Calculated properties

PbSrSn2O6 (Pmm2)
functional: DFT (PBE)
Hill shear modulus: 70.57 GPa
isotropic Young's modulus in the Voigt–Reuss–Hill (VRH) scheme: 177.9 GPa
ν (Hill average): 0.261
speed of sound (longitudinal, polycrystalline): 5.430 km/s
speed of sound (shear waves, polycrystal): 3.089 km/s

Zr8Al2C3N3 (P-3m1)
functional: MACE-MPA-0 (machine-learned potential)
Hill shear modulus: 108.7 GPa
isotropic Young's modulus in the Voigt–Reuss–Hill (VRH) scheme: 268.7 GPa
second-order elastic constant C11: 325.3 GPa
second-order elastic constant C12: 99.77 GPa
second-order elastic constant C13: 99.33 GPa
second-order elastic constant C33: 282.9 GPa